First-principles data

Calculations on an O atom (bonded to 1 In, 2 Ga and 1 Zn; 2.93 Å from the defect) at an O vacancy (charge 0; the missing O was bonded to 1 In, 1 Ga and 1 Zn; nearest metals Zn at 1.7 Å, Ga at 1.7 Å, In at 2.5 Å, Ga at 2.6 Å and In at 2.9 Å) in non-crystalline InGaZnO4 with DFT-r2SCAN (remark: such values missed their lab check; a learned potential made the glass; includes a lasting rearrangement of the glass; the sign means little, as η is near 1) yield a C_Q(¹⁷O) of -2.04 MHz and an asymmetry parameter η of the electric field gradient tensor of 0.96.